O-transfer step from adsorbed CH2CHCHCH2O to the Rh(211) surface, CH2CHCHCH2O* → CH2CHCHCH2* + O* | RPBE//rev-vdW-DF2 (remark: not checked against measurements) | energy change of the surface reaction, each species adsorbed on its own -0.88 eV
reaction Me-amd* → CH3NC(CH3)NCH2* + H* on Ir(111), Me-amd: N,N'-dimethylacetamidinate | RPBE//rev-vdW-DF2 (remark: not checked against measurements) | energy change of the surface reaction, each species adsorbed on its own -0.11 eV
the reaction CCCHO* + O* → CCCO* + OH* on Cu(111) | r2SCAN+rVV10//rev-vdW-DF2 (remark: not checked against measurements) | energy change of the surface reaction, each species adsorbed on its own -0.13 eV
(110)-oriented W with a (2×1) superstructure of O in threefold hollows (one O per two surface W atoms), reaction aniline → NHPh* + H* (by N-H scission, on the surface's metal atoms), 1.13 nm² cell | r2SCAN+rVV10 (remark: not checked against measurements) | E(adsorbed products) − E(separated reactants) -1.94 eV